Crystal	Space group	Theory	Result
Fe3Co2Ni	Cmmm	PBEsol	formation enthalpy 0.02 eV/atom
trigonal Mo2RhPt	P3m1	optB88-vdW	average DOS within approximately ±0.2 eV of the Fermi level 1.094 states/eV per atom